Within r2SCAN ΔSCF, an O atom (neighbours In at 2.05 Å (which has 5 O), In at 2.08 Å (6 O), In at 2.12 Å (6 O); 3.73 Å from the defect) at an O vacancy (charge 0; the missing O was bonded to 2 In and 1 Ga; nearest metals Ga at 1.1 Å, In at 2.0 Å, In at 3.0 Å, Zn at 3.2 Å and In at 3.6 Å) in amorphous InGaZnO4 (cooled at 270 K/ps) (remark: not checked against measurements; a learned potential made the glass; includes a lasting rearrangement of the glass) is found to have an O 1s core-level binding energy shift relative to the O average in the defect-free film of -0.72 eV.
CF2 adsorbed on hydroxylated monoclinic HfO2(-111) with 2.3 × 10¹⁴ terminal and 2.3 × 10¹⁴ bridging OH per cm² (non-dissociative adsorption, θ = 0.76 nm⁻²) was studied in RPBE-D3//r2SCAN+rVV10 (remark: not checked against measurements; at best metastable, as a reacted form is lower in r2SCAN+rVV10; a bond of the surface opens), where its adsorption energy (negative if bound) equals -1.11 eV.
Within HSE06 on r2SCAN+rVV10 geometries, Dy-doped m-HfO2 (P21/c), 12.5 cat% Dy, with 3.12% compensating O vacancies (cell and ions relaxed to zero stress, single Hf28Dy4O62 SQS cell) (remark: not checked against measurements; 4f levels left out) is found to have a highest occupied energy level vs. that of the polar Pca2_1 polymorph, aligned on the anions of -0.02 eV and a conduction band minimum relative to that of the polar Pca21 phase (aligned at the anions) of -0.11 eV.
charge-compensated Nb-doped monoclinic ZrO2 (P21/c) with Nb on 12.5% of the metal sites and metal vacancies on 3.12% of the metal sites (cell and ions relaxed to zero stress, single Zr27Nb4O64 SQS cell) was studied in r2SCAN+rVV10, where its ⟨Z*⟩ of Nb equals 6.05 e, its ⟨Z*⟩ of Zr equals 5.36 e and its ⟨Z*⟩ of O equals -2.64 e.
Within scalar-relativistic Hartree-Fock, the isolated neutral P–Cd diatomic system (lowest-lying state found, unrestricted orbitals) (remark: unlike r2SCAN's) is found to have a N_α − N_β at R = 0.3 Å of 1 and a N_α − N_β at R = 2 Å of 3.
Within r2SCAN+rVV10, a free-standing (001) film of 6 cation layers cut from polar orthorhombic (Pca21) Hf0.5Zr0.5O2 (polar axis c, Hf and Zr in alternate planes, 1×2 cell, with 2 × (OH⁻ added on the positive face and H⁺ added on the negative face), doped with 2 N for O and 1 O vacancy per 53 Å² cell, dopants in the outermost cation layer at the polarization's negative face) (remark: not checked against measurements; includes a lasting rearrangement of the host) is found to have a mean number of cations bound to N of 4, a ⟨d_bond⟩ of N of 2.180 Å, an average atoms-in-molecules (AIM) charge on nitrogen of -1.73 e, a mean number of cations bound to NH2 of 2, a mean bond length of NH2 of 2.33 Å and a mean Bader charge of NH2 of -0.62 e.
Within r2SCAN+rVV10, OH-terminated a-Al2O3 with 0.9 HCl/nm² adsorbed (rearranged structure) (1.11 nm² surface cell) (remark: a rebuilt layer, which a real surface needn't reach; one patch of a glass that a learned potential made) is found to have a number of back bonds broken in the simulation cell of 1.
An In atom (bonded to 6 O; 3.95 Å from the defect) at an O vacancy holding two H (charge +2; as one H on metal and a hydroxyl; the missing O was bonded to 2 Ga and 1 Zn; nearest metals Ga at 1.8 Å, Ga at 1.9 Å, Zn at 2.1 Å, Ga at 2.5 Å and Ga at 3.7 Å) in amorphous mixed oxide of indium, gallium and zinc in the atomic proportions 2:1:1 was studied in LAK on r2SCAN geometries (remark: such values missed their lab check, which had only other elements; a learned potential made the glass; the sign means little, as η is near 1), where its ¹¹⁵In C_Q equals 181 MHz.
Within r2SCAN+rVV10//rev-vdW-DF2, the decomposition step of surface-bound cyclic C(CH2CH3)CHCH(O)CHCH to cyclic C(CHCH3)CHCH(O)CHCH plus adsorbed H on Ru(10-11) (remark: the same calculation in rev-vdW-DF2 missed its lab check) is found to have a transition-state energy relative to the adsorbed reactant of 0.01 eV.
Within r2SCAN-D4//ωB97X-D3(BJ), F⁻ formation from gaseous CH3CHF2 by electron-induced ion-pair dissociation, leaving CH3CHF⁺ (parent molecule: 1,1-difluoroethane) (remark: not checked against measurements) is found to have a thermochemical threshold E_th(0 K) of 9.67 eV.
A surface Ag atom (bonded to 12 Ag; 2.3 Å below the surface's top heavy atom; one of 16 alike) of bare Ag(111) surface was studied in r2SCAN on r2SCAN+rVV10 geometries, where its ground-state QTAIM charge of Ag equals 0.03 e and its atoms-in-molecules (AIM) charge on Ag with the core vacancy present and its charge counted equals 0.47 e.
Within r2SCAN+rVV10, the reaction O-H* + Ru(cymene)(chd) → O-Ru(cymene)(chd·H)* (Ru(cymene)(chd) = (1,3-cyclohexadiene)(p-cymene)ruthenium) at a full inhibitor layer of acetic acid (bound by AcOH + OH* → C2H3O2* + H2O; 3.4 per nm²), less one molecule per cell, on amorphous SiO2 surface with an OH density of 4.1 nm⁻² (1.45 nm² supercell) (remark: not checked against measurements; an unconfirmed saddle; one patch of a glass that a learned potential made; the slab has a lower form) is found to have an apparent activation energy relative to the separated reactants of -0.15 eV, a ΔE‡ (from the adsorbed state) of 0.78 eV and a change in transition-state energy due to the inhibitor (inhibited − uninhibited, most favorable site on each) of 0.48 eV.
dissociative ionization of gaseous CH2=CF to CH2C⁺ + F + 2e⁻ by electron impact (parent molecule: 1-fluorovinyl radical) was studied in ωB97M-V//ωB97X-D3(BJ) (remark: not checked against measurements), where its thermochemical threshold E_th(0 K) equals 15.01 eV.
Within ωB97M-V//ωB97X-D3(BJ), the gas-phase ion-pair formation e⁻ + WO2Et2 → W(O)Et2⁺ (rearranged) + O⁻ + e⁻ (remark: not checked against measurements) is found to have a thermochemical threshold E_th(0 K) of 12.53 eV.
the gas-phase dissociation SiH2(tBu) → SiH(tBu) + H was studied in CCSD(T)//ωB97X-D3(BJ) (remark: not checked against measurements), where its bond dissociation energy D_0 equals 2.90 eV.
The antiphase boundary on (110) in IrAl (space group Pm-3m) (with a shift of 1/2[1-11], after sliding sideways from the ideal structure, under 2% tensile biaxial strain in the plane) was studied in RPBE on r2SCAN geometries (remark: the same calculation in r2SCAN missed its lab check), where its planar fault energy equals 499 mJ/m².